PBE gives a (001)-oriented sulfur surface (Cmmm, no. 65) (film 12.9 angstroms in thickness) an average nearest-neighbor distance ⟨d_NN⟩ of 2.364 angstrom, a slab thickness between the outermost nuclei of 9.933 angstrom and a shortest nearest-neighbor distance of 2.309 angstrom.
r2SCAN predicts that a (001)-oriented HfSnO4 surface (P21/c, no. 14) (film 10.7 angstroms in thickness) has an average nearest-neighbor distance ⟨d_NN⟩ of 2.009 angstrom, a slab thickness between the outermost nuclei of 9.546 angstrom and a shortest nearest-neighbor distance of 1.936 angstrom.
PBE gives a (010)-oriented HfVO4 surface (Pc, no. 7) (film 9.9 angstroms in thickness) an average nearest-neighbor distance ⟨d_NN⟩ of 1.870 angstrom, a slab thickness between the outermost nuclei of 9.393 angstrom and a shortest nearest-neighbor distance of 1.731 angstrom.
r2SCAN predicts that a (11-20)-oriented TiP-type hafnium phosphide surface (film 7.3 angstroms in thickness) has an average nearest-neighbor distance ⟨d_NN⟩ of 2.507 angstrom, a slab thickness between the outermost nuclei of 5.941 angstrom and a shortest nearest-neighbor distance of 2.455 angstrom.
PBE+D3(BJ) predicts that a two-dimensional structure of AlNbAs2Br2 (Pm, no. 6) (1L) has an average nearest-neighbor distance ⟨d_NN⟩ of 2.529 angstrom, a vertical distance between the top and bottom atoms of 3.365 angstrom, an a-axis lattice constant of 3.581 angstrom and a length of lattice vector b of 6.345 angstrom.
PBEsol gives a (110)-oriented B32 lithium aluminide surface (film 11.2 angstroms in thickness) an average nearest-neighbor distance ⟨d_NN⟩ of 2.713 angstrom, a slab thickness between the outermost nuclei of 9.341 angstrom and a shortest nearest-neighbor distance of 2.652 angstrom.
PBEsol predicts that a (001)-oriented TaSTe surface (I-4m2, no. 119) (film 15.7 angstroms in thickness) has an average nearest-neighbor distance ⟨d_NN⟩ of 2.549 angstrom, a slab thickness between the outermost nuclei of 14.51 angstrom and a shortest nearest-neighbor distance of 2.352 angstrom.
PBE+D3(BJ) predicts that a two-dimensional structure of 4H-tin disulfide (N = 3 layers) has an average nearest-neighbor distance ⟨d_NN⟩ of 2.583 angstrom, a vertical distance between the top and bottom atoms of 14.66 angstrom and a mean spacing of neighbouring layers of 5.846 angstrom.
PBE predicts that a (100)-oriented PtNi5 surface (Cmmm, no. 65) (film 7.2 angstroms in thickness) has an average nearest-neighbor distance ⟨d_NN⟩ of 2.455 angstrom, a slab thickness between the outermost nuclei of 5.460 angstrom and a shortest nearest-neighbor distance of 2.416 angstrom.
PBE predicts that a (010)-oriented SnGeSTe surface (Cm, no. 8) (film 6.3 angstroms in thickness) has an average nearest-neighbor distance ⟨d_NN⟩ of 2.600 angstrom, a slab thickness between the outermost nuclei of 4.301 angstrom and a shortest nearest-neighbor distance of 2.207 angstrom.
r2SCAN predicts that a (001)-oriented CoWP surface (Pnma, no. 62) (film 10.0 angstroms in thickness) has an average nearest-neighbor distance ⟨d_NN⟩ of 2.240 angstrom, a slab thickness between the outermost nuclei of 8.788 angstrom and a shortest nearest-neighbor distance of 2.148 angstrom.
LDA predicts that the (100) surface of RbGaF4 (I-4m2) (3.7 Å film) has an average nearest-neighbor distance ⟨d_NN⟩ of 2.033 angstrom, a slab thickness between the outermost nuclei of 2.326 angstrom and a shortest nearest-neighbor distance of 1.833 angstrom.